Calculated properties

monoclinic CuMgScTe$_3$ (No. 11) / r²SCAN+rVV10 (remark: elastically unstable) / elastic constant (C11): 80.9 GPa / elastic constant (C12): 25.8 GPa / elastic constant (C13): 27.7 GPa / elastic constant (C22): 111 GPa / elastic constant (C23): 25.6 GPa / elastic constant (C33): 91.4 GPa
CaLaAu4 (I-4m2) / r2SCAN meta-GGA (remark: elastically unstable) / elastic constant (C11): 85.7 GPa / elastic constant (C12): 62.9 GPa / elastic constant (C13): 67.7 GPa / elastic constant (C33): 136 GPa / elastic constant (C44): -17.3 GPa / elastic constant (C66): 29.8 GPa
triclinic C$_{10}$H$_5$FO$_3$ (No. 2) / r²SCAN+rVV10 / elastic constant (C24): 1.3 GPa / elastic constant (C25): -4.3 GPa / elastic constant (C26): -3.6 GPa / elastic constant (C34): 9.5 GPa / elastic constant (C35): 8.4 GPa / elastic constant (C36): -2.6 GPa
triclinic CuTiF$_6$ (No. 2) / r2SCAN meta-GGA / elastic constant (C11): 56.4 GPa / elastic constant (C12): -11.7 GPa / elastic constant (C13): 22.8 GPa / elastic constant (C22): 44.7 GPa / elastic constant (C23): 22.5 GPa / elastic constant (C33): 88.5 GPa
La8As3Se5 (R-3m) / r²SCAN+rVV10 / elastic constant (C11): 126 GPa / elastic constant (C12): 38.7 GPa / elastic constant (C13): 56.7 GPa / elastic constant (C33): 105 GPa / elastic constant (C44): 61.4 GPa / elastic constant (C14): -25.7 GPa
monoclinic K$_2$TiOSe$_2$ (No. 12) / r²SCAN+rVV10 (remark: elastically unstable) / elastic constant (C11): 36.9 GPa / elastic constant (C12): 7.9 GPa / elastic constant (C13): 16.4 GPa / elastic constant (C22): 39.3 GPa / elastic constant (C23): -3.4 GPa / elastic constant (C33): 24.7 GPa
cubic ScRh$_3$ (No. 221) / r2SCAN meta-GGA / elastic constant (C11): 279 GPa / elastic constant (C12): 168 GPa / elastic constant (C44): 129 GPa
Al2Se5 (I4/m) / r²SCAN+rVV10 / elastic constant (C11): 63.2 GPa / elastic constant (C12): -4.3 GPa / elastic constant (C13): 16.6 GPa / elastic constant (C33): 107 GPa / elastic constant (C44): 24.1 GPa / elastic constant (C66): 22.3 GPa
C14H14ClN (P-1) / r²SCAN+rVV10 / elastic constant (C44): 2.6 GPa / elastic constant (C55): 10.2 GPa / elastic constant (C66): 5.1 GPa / elastic constant (C14): -0.3 GPa / elastic constant (C15): 2.2 GPa / elastic constant (C16): 2.0 GPa
Nb6Mo5Co (Immm) / r2SCAN meta-GGA / elastic constant (C44): 66.4 GPa / elastic constant (C55): 123 GPa / elastic constant (C66): 67.0 GPa
tetragonal AgGaGeO$_4$ (No. 82) / r2SCAN meta-GGA / elastic constant (C16): 1.6 GPa
orthorhombic Mg$_2$CoGa$_3$ (No. 63) / r2SCAN meta-GGA / elastic constant (C44): 54.3 GPa / elastic constant (C55): 25.5 GPa / elastic constant (C66): 55.4 GPa
Mn3S4 (P-1) / r2SCAN meta-GGA / elastic constant (C45): -2.6 GPa / elastic constant (C46): 5.2 GPa / elastic constant (C56): -1.5 GPa
tetragonal TbS$_2$ (No. 129) / r2SCAN meta-GGA / elastic constant (C11): 172 GPa / elastic constant (C12): 73.1 GPa / elastic constant (C13): 53.3 GPa / elastic constant (C33): 186 GPa / elastic constant (C44): 51.0 GPa / elastic constant (C66): 31.1 GPa
orthorhombic Zr$_4$ON$_3$ (No. 65) / r2SCAN meta-GGA / elastic constant (C44): 98.8 GPa / elastic constant (C55): 194 GPa / elastic constant (C66): 96.1 GPa
triclinic Fe$_5$(TeO$_3$)$_6$Cl$_2$ (No. 1) / r²SCAN+U+rVV10 / elastic constant (C44): 41.9 GPa / elastic constant (C55): 47.2 GPa / elastic constant (C66): 44.1 GPa / elastic constant (C14): -11.6 GPa / elastic constant (C15): 9.5 GPa / elastic constant (C16): 9.6 GPa